Simulation summary

Crystal & Symmetry & experiment & Method & Remark & Result \\
\hline
zirconium copper silicide (Zr$_3$Cu$_4$Si$_4$) & Immm & - & r2SCAN & metallic, and in good metals electrons carry most of the heat & electronic thermal conductivity LσT at 300 K (Wiedemann–Franz) 16.00 W/m-K; average sound velocity v$_m$ 4.17 km s⁻¹; fastest elastic wave speed in any crystal direction 7.03 km s⁻¹; minimum sound velocity over all directions 3.31 km s⁻¹; polycrystalline acoustic impedance 42.7 MRayl; Cahill–Watson–Pohl κ$_L$,min at T = 300 K 1.09 W/m-K \\
Ge$_3$Te$_4$ & R$\bar{3}$m & - & r2SCAN+D4 & without scattering by electrons; metallic, and in good metals electrons carry most of the heat; the lattice part leaves out scattering by electrons, so may be too high & κ$_e$ at 300 K (Wiedemann–Franz, r2SCAN) 10.00 W/m-K; lattice contribution to the thermal conductivity along a at 300 K (Boltzmann transport, r2SCAN functional) 2.30 W/m-K; phonon thermal conductivity along b at 300 K from r²SCAN Boltzmann transport calculations 2.30 W/m-K; c-axis lattice thermal conductivity at 300 K from the Boltzmann transport equation with r2SCAN 0.49 W/m-K; isotope-pure κ$_{ph}$ at T = 300 K, averaged over directions (BTE, r2SCAN) 1.71 W/m-K; vdW-corrected r2SCAN phonon thermal conductivity κ$_{ph}$ in the direction of best heat conduction at 300 K 2.3 W/m-K \\
orthorhombic MnFeP & - & - & r2SCAN & metallic, and in good metals electrons carry most of the heat & κ$_e$ at 300 K (Wiedemann–Franz, PBEsol) 8.50 W/m-K; average sound velocity v$_m$ 4.44 km s⁻¹; fastest elastic wave speed in any crystal direction 7.68 km s⁻¹; minimum sound velocity over all directions 3.65 km s⁻¹; polycrystalline acoustic impedance 47.6 MRayl; Cahill–Watson–Pohl κ$_L$,min at T = 300 K 1.31 W/m-K \\
Sr3Ta4O12 & Im-3 & - & r2SCAN & without scattering by electrons; metallic, and in good metals electrons carry most of the heat; the lattice part leaves out scattering by electrons, so may be too high & electronic thermal conductivity LσT at 300 K (Wiedemann–Franz) 52.00 W/m-K; lattice contribution to the thermal conductivity along a at 300 K (Boltzmann transport, r2SCAN functional) 6.53 W/m-K; phonon thermal conductivity along b at 300 K from r²SCAN Boltzmann transport calculations 6.53 W/m-K; c-axis lattice thermal conductivity at 300 K from the Boltzmann transport equation with r2SCAN 6.53 W/m-K; isotope-pure κ$_{ph}$ at T = 300 K, averaged over directions (BTE, r2SCAN) 6.54 W/m-K; LTC in the direction of easiest heat flow at 300 K from the phonon Boltzmann equation at the r2SCAN level 6.53 W/m-K \\
bismuth copper selenide (BiCu$_3$Se$_4$) & I$\bar{4}$2m & - & Boltzmann equation in r2SCAN & without scattering by electrons; metallic, and in good metals electrons carry most of the heat; the lattice part leaves out scattering by electrons, so may be too high & κ$_e$ at 300 K (Wiedemann–Franz, r2SCAN) 11.00 W/m-K; r2SCAN Boltzmann-transport lattice thermal conductivity anisotropy (highest/lowest direction) at 300 K 1.40; smallest principal value of the lattice thermal conductivity tensor at 300 K from the Boltzmann transport equation with r²SCAN 1.91 W/m-K; average lattice thermal conductivity at 300 K (r2SCAN) 2.42 W/m-K \\
tin telluride (Sn$_5$Te$_6$) & R$\bar{3}$m & - & Boltzmann equation in r2SCAN+rVV10 & without scattering by electrons; metallic, and in good metals electrons carry most of the heat; the lattice part leaves out scattering by electrons, so may be too high & κ$_e$ at 300 K (Wiedemann–Franz, r2SCAN) 6.70 W/m-K; average lattice thermal conductivity at 300 K from the Boltzmann transport equation with r2SCAN 1.63 W/m-K \\
lanthanum tin oxide (LaSnO) & P4/nmm & - & Boltzmann equation in r2SCAN & without scattering by electrons; metallic, and in good metals electrons carry most of the heat; the lattice part leaves out scattering by electrons, so may be too high & κ$_e$ at 300 K (Wiedemann–Franz, r2SCAN) 16.00 W/m-K; r2SCAN Boltzmann-transport lattice thermal conductivity anisotropy (highest/lowest direction) at 300 K 4.39; smallest principal value of the lattice thermal conductivity tensor at 300 K from the Boltzmann transport equation with r²SCAN 0.86 W/m-K; average lattice thermal conductivity at 300 K from the Boltzmann transport equation with r2SCAN 2.81 W/m-K \\
lithium nitride (LiN) & Immm & - & r2SCAN & without scattering by electrons; metallic, and in good metals electrons carry most of the heat; the lattice part leaves out scattering by electrons, so may be too high & electronic thermal conductivity LσT at 300 K (Wiedemann–Franz) 33.00 W/m-K; lattice contribution to the thermal conductivity along a at 300 K (Boltzmann transport, r2SCAN functional) 12.61 W/m-K; phonon thermal conductivity along b at 300 K from r²SCAN Boltzmann transport calculations 12.31 W/m-K; c-axis lattice thermal conductivity at 300 K from the Boltzmann transport equation with r2SCAN 8.51 W/m-K; isotope-pure κ$_{ph}$ at T = 300 K, averaged over directions (BTE, r2SCAN) 11.38 W/m-K; LTC in the direction of easiest heat flow at 300 K from the phonon Boltzmann equation at the r2SCAN level 12.61 W/m-K \\
NiAs-type aluminum phosphide & P6$_3$/mmc & AlP (sphalerite, F-43m): thermal conductivity = 92 W/(m K) (300 K) & Boltzmann equation in the hybrid HSE06 & without scattering by electrons; metallic, and in good metals electrons carry most of the heat; the lattice part leaves out scattering by electrons, so may be too high & κ$_e$ at 300 K (Wiedemann–Franz, r2SCAN) 21.00 W/m-K; κ$_L$,max/κ$_L$,min at 300 K (HSE06, BTE) 1.38; lattice thermal conductivity along the least conductive direction at 300 K (BTE, HSE06) 6.80 W/m-K; Tr(κ$_{ph}$)/3 at 300 K at the HSE06 level 7.7 W/m-K \\
niobium nitride (Nb$_3$N$_2$) & R$\bar{3}$c & - & Boltzmann equation in r2SCAN & without scattering by electrons; metallic, and in good metals electrons carry most of the heat; the lattice part leaves out scattering by electrons, so may be too high & κ$_e$ at 300 K (Wiedemann–Franz, r2SCAN) 16.00 W/m-K; r2SCAN Boltzmann-transport lattice thermal conductivity anisotropy (highest/lowest direction) at 300 K 1.01; smallest principal value of the lattice thermal conductivity tensor at 300 K from the Boltzmann transport equation with r²SCAN 57.20 W/m-K; average lattice thermal conductivity at 300 K (r2SCAN) 57.65 W/m-K \\
Sc2SiTe & R-3m & - & HSE06 & without scattering by electrons; metallic, and in good metals electrons carry most of the heat; the lattice part leaves out scattering by electrons, so may be too high & κ$_e$ at 300 K (Wiedemann–Franz, r2SCAN) 34.00 W/m-K; BTE-calculated a-axis lattice thermal conductivity κ$_L$ at T = 300 K at the HSE06 level 8.28 W/m-K; κ$_L$ along b at 300 K (BTE, HSE06) 8.28 W/m-K; lattice thermal cond. κ$_{latt}$ ∥ c (T = 300 K, HSE06, Boltzmann eq.) 8.16 W/m-K; Tr(κ$_L$)/3 of the isotope-pure crystal at 300 K from the phonon Boltzmann equation with HSE06 8.60 W/m-K; κ$_L$ along the highest-κ$_L$ direction (BTE, HSE06, 300 K) 8.28 W/m-K \\
Sc$_2$GeTe & R$\bar{3}$m & - & r2SCAN & without scattering by electrons; metallic, and in good metals electrons carry most of the heat; the lattice part leaves out scattering by electrons, so may be too high & κ$_e$ at 300 K (Wiedemann–Franz, PBEsol) 37.00 W/m-K; lattice contribution to the thermal conductivity along a at 300 K (Boltzmann transport, r2SCAN functional) 9.09 W/m-K; phonon thermal conductivity along b at 300 K from r²SCAN Boltzmann transport calculations 9.09 W/m-K; c-axis lattice thermal conductivity at 300 K from the Boltzmann transport equation with r2SCAN 8.98 W/m-K; isotope-pure κ$_{ph}$ at T = 300 K, averaged over directions (BTE, r2SCAN) 9.48 W/m-K; LTC in the direction of easiest heat flow at 300 K from the phonon Boltzmann equation at the r2SCAN level 9.09 W/m-K \\
CaGeN & P4/nmm & - & r2SCAN & without scattering by electrons; metallic, and in good metals electrons carry most of the heat; the lattice part leaves out scattering by electrons, so may be too high & electronic thermal conductivity LσT at 300 K (Wiedemann–Franz) 34.00 W/m-K; lattice contribution to the thermal conductivity along a at 300 K (Boltzmann transport, r2SCAN functional) 5.96 W/m-K; phonon thermal conductivity along b at 300 K from r²SCAN Boltzmann transport calculations 5.96 W/m-K; c-axis lattice thermal conductivity at 300 K from the Boltzmann transport equation with r2SCAN 6.86 W/m-K; isotope-pure κ$_{ph}$ at T = 300 K, averaged over directions (BTE, r2SCAN) 6.52 W/m-K; LTC in the direction of easiest heat flow at 300 K from the phonon Boltzmann equation at the r2SCAN level 6.86 W/m-K \\